First-principles data

[PET-OMat-S+D3(BJ) (machine-learned potential)] ferroelectric LiNbO3 (R3c), (11-20) surface, 10.3 Å film: surface energy σ = 1.3 J/m²